{"formula": "gas-phase dissociative ionization e⁻ + LaCl2(OiPr) → LaCl(OiPr) + Cl⁺ + 2 e⁻", "xc": "r2SCAN-D4//ωB97X-D3(BJ)", "remark": "not checked against measurements", "0 K thermochemical limit for the reaction [eV]": 18.26}
{"formula": "SiH2Cl2 adsorbate on a fluorinated wurtzite-type ZnO(10-10) slab, 11.9 F atoms/nm²", "case": "associative (non-dissociative) adsorption at 0.75 nm⁻²", "xc": "ωB97M-V//r2SCAN+rVV10", "remark": "not checked against measurements; the surface is metastable, as it has a lower form; at best metastable, as a reacted form is lower in r2SCAN+rVV10", "adsorption energy E_ads (negative = exothermic) [eV]": -0.54}
{"formula": "bare Si(100), with buckled dimers (p(2×2)) versus amorphous Si3N4 with 4.3 NH2 and 4.3 NH per nm²", "case": "initial uptake of GeH4 with no inhibitor, precursor partial pressure 10 Pa", "xc": "transition-state theory on rev-vdW-DF2//r2SCAN+rVV10 (no better than guessing on published processes)", "remark": "this method missed its lab check on sticking probabilities; first steps on ideal surfaces, not a film's selectivity; one patch of a glass that a learned potential made; the limits are for a further step that takes 1 s or no time; the slab has a lower form; this approach missed its lab check on selectivity; uptake on bare Si may be too low", "lower bound on log10 of the uptake rate on bare silicon relative to Si3N4 at 400 °C": 5.8, "lower bound on log10 of the uptake rate on bare silicon relative to Si3N4 at 500 °C": 4.9, "lower bound on log10 of the uptake rate on bare silicon relative to Si3N4 at 600 °C": 3.5, "upper bound on log₁₀[r_uptake(bare Si)/r_uptake(Si3N4)] at T = 400 °C": 12.6, "upper bound on log₁₀[r_uptake(bare Si)/r_uptake(Si3N4)] at T = 500 °C": 11.0, "upper bound on log₁₀[r_uptake(bare Si)/r_uptake(Si3N4)] at T = 600 °C": 8.9}
{"formula": "dissociation of adsorbed SiHCl into SiH* and Cl* on Si-terminated Mo5Si3(110)", "xc": "harmonic transition-state theory on r2SCAN+rVV10//rev-vdW-DF2", "remark": "the same calculation in rev-vdW-DF2 missed its lab check on barriers", "base-10 logarithm of the forward reaction rate constant in s⁻¹ at 200 °C": 3.4, "base-10 logarithm of the forward reaction rate constant in s⁻¹ at 300 °C": 5.0, "base-10 logarithm of the forward reaction rate constant in s⁻¹ at 400 °C": 6.1, "log10 of the backward rate constant in site⁻¹ s⁻¹ at 300 °C and unit coverages": 1.7}
{"formula": "Al", "sg": "Fm-3m", "case": "off-center S on Al's site", "xc": "r²SCAN", "remark": "not checked against measurements", "formation energy above that of the most favorable S site [eV]": 0.00}
{"formula": "bare W(110)", "case": "inhibitor layer of trimethylamine (bound by NMe3 → C3H8N* + ½ H2), 1.48 nm² cell", "xc": "r2SCAN+rVV10", "remark": "this method missed its lab check on layers' densities and losses", "incremental reaction energy per molecule from 0 to 0.7 molecules per nm² [eV]": -1.50, "incremental reaction energy per molecule from 0.7 to 1.3 molecules per nm² [eV]": -1.34, "incremental reaction energy per molecule from 1.3 to 2 molecules per nm² [eV]": -1.13, "incremental reaction energy per molecule from 2 to 2.7 molecules per nm² [eV]": -1.19}
{"formula": "clean Ru(0001)", "case": "reaction Ru(C6H6)(chd) → C12H13Ru* + H* (by C-H scission; Ru(C6H6)(chd) = (benzene)(1,3-cyclohexadiene)ruthenium) at a full inhibitor layer of aniline (bound by aniline → C6H6N* + ½ H2; 1.9 per nm²), less one molecule per cell,, 10 Pa gas pressure, 1.57 nm² cell", "xc": "transition-state theory on rev-vdW-DF2//r2SCAN+rVV10", "remark": "not checked against measurements; an unconfirmed saddle; assumes that the H is carried off; with estimated vibrations", "log10 of net reaction events per site per second at 150 °C, disregarding competing reactions": 4.2, "log10 of net reaction events per site per second at 250 °C, disregarding competing reactions": 4.2, "log10 of net reaction events per site per second at 350 °C, disregarding competing reactions": 4.1}
{"formula": "Si-Si bond cleavage in Si(OH)F2-SiH3 (a cluster model of silicon) by HF in aqueous solution", "case": "microsolvated by 3 extra waters, 1 mol/L etchant, associative route, not the most favorable path found", "xc": "r2SCAN-D4/SMD//B3LYP-D4", "remark": "this method missed its lab check", "Gibbs free energy of activation ΔG‡ at 25 °C for the greatest climb from the reactants or any previously reached minimum [kJ mol⁻¹]": 87.7}
{"formula": "rhombohedral InGaZnO4 (R3m) with Ta substituting for 25% of the Zn (3.1×10²¹ dopants per cm³)", "case": "layered Ga/Zn ordering, periodically repeated neutral impurities of Cs symmetry, r2SCAN lattice of the pure host crystal, spin-orbit coupling not included", "xc": "LAK on r2SCAN geometries", "remark": "not checked against measurements; another form is close in energy, and other methods may prefer it; one dopant per cell can't show mixed charge states", "no. of mobile electrons per dopant atom": 2}
{"formula": "I-loss channel forming GeH2⁻ in DEA to gaseous GeH2I", "xc": "B2GP-PLYP-D3(BJ)//ωB97X-D3(BJ)", "remark": "not checked against measurements", "0 K thermochemical limit for the reaction [eV]": 0.87}
{"formula": "reaction Rh(C2H4)2Cp(g) + 49/2 O3(g) → Rh(s) + 9 CO2(g) + 49/2 O2(g) + 13/2 H2O(g)", "xc": "ωB97M-V with measured sublimation enthalpies", "remark": "this method missed its lab check", "change in enthalpy on reaction, ΔH, at 298 K [eV]": -100.94}
{"formula": "SiH3SiH adsorbed on Ru/Si-terminated CsCl-type RuSi(110)", "xc": "rev-vdW-DF2", "remark": "a bond is so stretched that an adsorbate may be little more than its pieces", "smallest bond length between Si of the adsorbate and Ru of the surface [Å]": 2.33, "shortest bond between an Si atom of the adsorbate and an Si atom of the surface [Å]": 2.42, "smallest bond length between H of the adsorbate and Ru of the surface [Å]": 1.73, "d_max(Si-H) within the adsorbate [Å]": 1.73}